At the r2SCAN level, hexagonal CuNdGe in P63/mmc, no. 194 shows a DOS at the Fermi level of 0.32 per eV per atom. At the r2SCAN level, Ir2TlAs2 in I4/mmm shows a DOS at the Fermi level of 0.20 per eV per atom. According to r2SCAN, monoclinic WZr2Sc5N8 in C2/m, no. 12 has a DOS at the Fermi level of 0.25 per eV per atom. According to r2SCAN, tetragonal W16Nb4Ta14CsS4 in P4/mmm, no. 123 has a DOS at the Fermi level of 0.62 per eV per atom.